Computed values

When Cl6PuRbV (space group P-31c) is calculated with r²SCAN+U, the formation energy from the elements is -2.1 eV per atom. When Ag2Ba2S3 (space group C2/m) is calculated with r²SCAN+rVV10, the formation energy from the elements is -1.4 eV per atom. When CsHgNa3 (space group P2_1/m) is calculated with r²SCAN, the formation energy from the elements is -0.1 eV per atom. When YNiRuP2 (space group I-4m2) is calculated with r²SCAN, the formation energy from the elements is -1.0 eV per atom. We ran r²SCAN+rVV10 on MoTe4W (space group Cmm2) and found that its formation energy from the elements is -0.2 eV per atom. We ran r²SCAN on NNp2OP (space group P3m1) and found that its formation energy from the elements is -2.2 eV per atom. When C14H11NO2S (space group P-1) is calculated with r²SCAN+rVV10, the formation energy from the elements is -0.1 eV per atom. We ran r²SCAN on AgCaLaS3 (space group Cmcm) and found that its formation energy from the elements is -1.8 eV per atom. We ran r²SCAN+rVV10 on Tl3AsCl6 (space group P21/c) and found that its formation energy from the elements is -1.1 eV per atom. When I8K3Mn2 (space group R-3m) is calculated with r²SCAN+U+rVV10, the formation energy from the elements is -1.1 eV per atom. We ran r²SCAN on AuGa3Na2 (space group Cm) and found that its formation energy from the elements is -0.3 eV per atom. When Ge2RhRuSr (space group I-4m2) is calculated with r²SCAN, the formation energy from the elements is -0.7 eV per atom.